{"compound": "Cs2P2S5O", "space_group": "Imm2", "method": "DFT-HSE06", "formation energy [eV/atom]": -1.05}
{"compound": "Ag2GeS2Te", "space_group": "Imm2, no. 44", "method": "DFT-r2SCAN", "hole mass (harmonic mean over directions) [m_e]": 0.191}
{"compound": "AlBP2", "space_group": "R3m", "system": "+2% uniaxial strain along [0001]", "method": "DFT-PBEsol", "volume [Å³/atom]": 16.0}
{"compound": "Ti4RhPd", "space_group": "P4/mmm", "method": "DFT-PBEsol", "elastic constant C33 [GPa]": 205.3, "elastic constant C44 [GPa]": 96.67, "Poisson's ratio (Hill average)": 0.309, "longitudinal speed of sound in a polycrystal [km/s]": 5.980, "transverse speed of sound in a polycrystal [km/s]": 3.143, "elastic Debye temperature [K]": 422.5}
{"compound": "ReCoB2", "space_group": "Amm2, no. 38", "method": "PBEsol+DMFT", "largest lasting moment of a d shell in the paramagnet [μB]": 0.159, "largest instantaneous moment of a d shell [μB]": 1.415, "mass enhancement of the quasiparticles": 1.205}
{"compound": "B20 PtAl", "space_group": "P213", "system": "+3.6% uniaxial strain along [111]", "method": "HISS", "volume [Å³/atom]": 14.5}
{"compound": "Pb4SSeTe2", "space_group": "Pmm2, no. 25", "method": "MS-B86bl", "formation energy [eV/atom]": -0.39}
{"compound": "Pt2Se3Te", "space_group": "P3m1", "system": "at 0.5 GPa", "method": "rVV10", "volume [Å³/atom]": 22.6}
{"compound": "GaAl3", "space_group": "Cmmm, no. 65", "method": "r2SCAN+SOC", "remark": "doubtful", "mean Fermi velocity [10⁵ m/s]": 12.33}
{"compound": "La2Zn3", "space_group": "P-3m1, no. 164", "system": "at the lattice parameters of Sr2Zn3", "method": "DFT-PBEsol", "phonon-limited resistivity at 300 K [μΩ cm]": 90.5}
{"compound": "RaSrPd2O6", "space_group": "P3m1, no. 156", "method": "DFT-HSE06", "theoretical smallest direct gap [eV]": 3.588}
{"compound": "MgGa2SiN4", "space_group": "Pmm2", "method": "DFT (LDA)", "volume [Å³/atom]": 10.8}
{"compound": "TiMo5Pt2", "space_group": "P-4m2", "method": "BEEF-vdW", "volume [Å³/atom]": 15.9}
{"compound": "SrLaAg2As2", "space_group": "P-3m1", "method": "DFT-HSE06", "elastic constant C33 [GPa]": 71.80, "elastic constant C44 [GPa]": 31.26, "Poisson's ratio (Hill average)": 0.270, "longitudinal speed of sound in a polycrystal [km/s]": 3.997, "transverse speed of sound in a polycrystal [km/s]": 2.242, "elastic Debye temperature [K]": 255.7}
{"compound": "V2Pd8NiRu", "space_group": "C2/m, no. 12", "system": "+1.6% [010] uniaxial strain", "method": "PET-OMat-S (machine-learned potential)", "remark": "without LO-TO splitting", "highest zone-center phonon frequency [cm-1]": 230}
{"compound": "CdSb2S4", "space_group": "C2/m, no. 12", "method": "r2SCAN+D3(BJ)", "mean electron effective mass [m_e]": 0.34}